DFT results

crystal & space group & system & functional & remark & work function [eV] & measured \\
\hline
tetragonal ScMn$_4$P$_2$ & P4$_2$/mnm & (0 0 1) slab, film 9.1 angstroms in thickness & r2SCAN-L & doubtful & 4.30 & - \\
monoclinic Sr$_2$Pt$_2$In & C2/c & (0 1 0) slab, film 8.9 angstroms in thickness & vdW-DF2 & - & 2.59 & - \\
Al$_2$Cu & - & thin film exposing the (010) face, ≈8-Å-thick layer, film plane {110} in the underlying cubic frame, outermost Cu exchanged for Ru & MS-B86bl & - & 4.23 & - \\
Rh3In4 & R-3m & (0001) surface, 21.7 Å film & MVS & - & 4.29 & - \\
orthorhombic Ba$_2$SrAg & Pnma & (1 0 0) slab, film 12.7 angstroms in thickness & mBEEF & - & 2.46 & - \\
tetragonal ZrTe & P4/nmm & freestanding sheet, 1-layer & rVV10 & - & 3.73 & - \\
tetragonal Mg$_2$Ru$_2$P & P4/mbm & (1 0 0) slab, film 12.0 angstroms in thickness & HSEsol & - & 3.40 & - \\
TaNi$_2$Al & - & thin film exposing the (110) face, t ≈ 13 Å, outermost Ni atoms replaced with Co & PBEsol & - & 4.55 & - \\
hexagonal MgZrAl & P$\bar{6}$2m & (10$\bar{1}$0) slab, film 20.4 angstroms in thickness & WC & - & 3.43 & - \\
monoclinic Ti$_3$TaNb & C2/m & (1 1 0) slab, film 9.6 angstroms in thickness & HSE06 & - & 3.64 & - \\
NiAs-type NiPo & - & (10$\bar{1}$0) slab, film 3.6 angstroms in thickness & r2SCAN & - & 4.11 & - \\
orthorhombic Y$_2$FeNiGe$_4$ & Amm2 & (0 1 0) slab, film 8.2 angstroms in thickness & PBEsol & doubtful: the cells may differ in a second way, such as a distortion that only some of them made, so their differences needn't come from the stated change & 3.86 & - \\
LaIrAl$_3$ & - & thin film exposing the (100) face, t ≈ 9 Å, outermost Al atoms replaced with Ga & HISS+SOC & - & 3.88 & - \\
monoclinic Pt$_7$Ag$_5$ & C2/m & (0 0 1) slab, film 13.7 angstroms in thickness & LDA & - & 5.75 & - \\
AgZn2Ga & P4/mmm & (110) surface, 4.8 Å film & r2SCAN+D4+SOC & doubtful & 4.44 & - \\
orthorhombic FePt$_3$Ni$_4$ & Immm & (0 1 0) slab, film 3.7 angstroms in thickness & PBEsol & - & 5.33 & - \\
rhombohedral Ba$_6$IrPt & R$\bar{3}$ & (11$\bar{2}$0) slab, film 7.6 angstroms in thickness & HSE06 & - & 2.22 & - \\
La5RuTe4 & - & (001) film, about 10 Å thick (on the ordered crystal's own axes), with Ir for the outermost Ru & r2SCAN & - & 3.09 & - \\
cubic VRu$_3$ & Pm$\bar{3}$m & (1 1 1) slab, film 10.8 angstroms in thickness & HSE06 & - & 4.79 & - \\
trigonal La$_2$Pt$_3$PdSn$_2$ & P3m1 & (11$\bar{2}$0) slab, film 11.5 angstroms in thickness & PBEsol & - & 3.80 & - \\
orthorhombic ordered Hf$_{0.5}$Ti$_{1.5}$Ga & Pmc2$_1$ & (0 1 0) slab, film 8.3 angstroms in thickness & MS-B86bl & - & 4.08 & - \\
rhombohedral MgSc$_4$PtCu$_2$ & R$\bar{3}$m & (10$\bar{1}$0) slab, film 5.4 angstroms in thickness & r2SCAN & - & 3.35 & - \\
Sb4Te3 & R-3m & (11-20) surface, 10.8 Å film & r2SCAN+D4 & - & 4.68 & - \\
CrB-type TaB & - & (1 0 0) slab, film 8.2 angstroms in thickness & BEEF-vdW & - & 4.47 & TaB (Cmcm): work function = 2.9 eV \\